formula & symmetry & case & theory & shortest F–Pb bond length, q = +3 [Å] & shortest F–Ti bond length, q = -1 [Å] \\
\hline
tetragonal lead titanate & P4mm, no. 99 & F interstitial & r2SCAN meta-GGA & 2.08 & 2.12 \\